DFT results

We ran r2SCAN+rVV10 on K$_2$Cu$_3$S$_2$F (R-3m) and found that its magnetic moment is 0.00 Bohr magnetons per atom. When TlAl$_2$As$_3$ (Cmc2$_1$) is calculated with r2SCAN+rVV10, the theoretical density is 5.39 g cm⁻³, the energy relative to competing phases is 47 meV atom⁻¹ and the energy of cohesion is 3.54 eV atom⁻¹. When Mg$_{14}$CdZnO$_{16}$ (P4/mmm) is calculated with r2SCAN, the theoretical density is 4.17 g cm⁻³, the energy relative to competing phases is 37 meV atom⁻¹ and the energy of cohesion is 4.99 eV atom⁻¹. When zirconium difluoride (ZrF$_2$) (P6$_3$/mmc) is calculated with r2SCAN+rVV10, the modulus of rigidity is 40 GPa and the Young's modulus of elasticity is 97 GPa.